Computed values

With PET-OMAD-S (machine-learned potential), we obtain for Mg4Pt3AuGa2 in C2 (+3% biaxial strain in the (001) plane, other dimensions held) a lowest zone-centre optic mode frequency (negative when imaginary) of 52.52 cm-1.
Calculations on Sc$_{2}$SiGeSe$_{6}$ in R3, no. 146 (-3% biaxial strain in the (0001) plane) with PBE0 yield a calculated VBM–CBM gap of 2.36 eV.
Calculations on pyrite-type stannic oxide with DFT (LDA) yield a calculated VBM–CBM gap of 1.21 eV. Experiment gives SnO2 (tetragonal, P42/mnm) a band gap of 3.6 eV.
With DFT-PBEsol, we obtain for Ta$_{2}$Ru$_{2}$CN in Pm, no. 6 a longitudinal sound speed in the polycrystalline material of 5.009 km/s, an aggregate shear-wave velocity V$_{S}$ of 2.442 km/s and a θ$_{D}$ from the mean sound velocity of 354.4 K.
With hybrid DFT (HSE06), we obtain for ScHfZr3 in Cm (+2.4% biaxial strain in the (001) plane) a density of states within about 0.2 eV of the Fermi energy of 1.163 states/eV per atom, an E$_{strain}$ of 11.65 meV atom⁻¹ and a mean in-plane stress (negative in compression) of 3.189 GPa.
With PET-OMat-S (machine-learned potential), we obtain for VFeB2 in Amm2 (at 10 GPa) (remark: without LO-TO splitting) a highest-frequency Γ mode without LO–TO splitting of 841 cm-1.
With r²SCAN+D4, we obtain for Mg2Cd2Zn2SO5 in C2 a calculated min. direct gap of 1.042 eV.
Calculations on TiCuB in Cmcm, no. 63 with DFT (LDA) yield an atomic volume of 10.3 Å³/atom.
With DFT-PBEsol, we obtain for rubidium hafnium chloride in P$\bar{3}$m1, no. 164 a static k value of 9.6.
With WC, we obtain for ScPtAgIn in F$\bar{4}$3m, no. 216 a density of states within about 0.2 eV of the Fermi energy of 0.516 states/eV per atom and a mean magnitude of the group velocity on the Fermi surface of 5.717 10⁵ m/s.
Calculations on La2Zn2PSbO2 in P4mm (+3% uniaxial strain along [100], other dimensions held) with DFT (LDA) yield a calculated VBM–CBM gap of 0.00 eV.
Calculations on IrRu$_{3}$ in P6$_{3}$/mmc, no. 194 with DFT (r2SCAN) yield an aggregate shear-wave velocity V$_{S}$ of 3.708 km/s and a θ$_{D}$ from the mean sound velocity of 512.3 K.
With DFT (r2SCAN), we obtain for BaCu$_{2}$P$_{2}$ in I4/mmm, no. 139 (remark: without LO-TO splitting) a highest-frequency Γ mode without LO–TO splitting of 296 cm-1.
With DFT-PBEsol, we obtain for CdZn$_{3}$Se$_{3}$Te in P3m1, no. 156 (-0.75% uniaxial strain along [11-20]) an E$_{strain}$ of 0.193 meV atom⁻¹ and a uniaxial normal stress (compression negative) of -0.386 GPa.
Calculations on Ca$_{3}$VO$_{4}$ in P2/c, no. 13 with DFT-PBEsol (remark: without LO-TO splitting) yield a highest-frequency Γ mode without LO–TO splitting of 496 cm-1.
With PBEsol+D3, we obtain for GaSnSe$_{3}$ in P$\bar{3}$1m, no. 162 (+0.75% biaxial strain in the (0001) plane) a density of states within about 0.2 eV of the Fermi energy of 0.098 states/eV per atom.